Compound  Symmetry  Theory  ε_1 at 633 nm  Imaginary permittivity ε″ at 633 nm
MoNiAs₂  P6₃/mmc  r2SCAN  10  22
Ca₂RhPt₃As₄  P-4m2  r2SCAN  -6.6  12
Ca₄Au₅Si₂  P2/m  r2SCAN  -10  11
Hf₃Ir₂Au₃  P-62m  r2SCAN  -2.3  18
Er4Co3Ga16  P4/mmm  r2SCAN  5.6  31
Y2PdAl6  P-3m1  r2SCAN  -1.9  21
Sc₂PtGa  P2₁/m  r2SCAN  -4.4  18
Sc₄CO₃  Pm-3m  r2SCAN  -3.4  2.4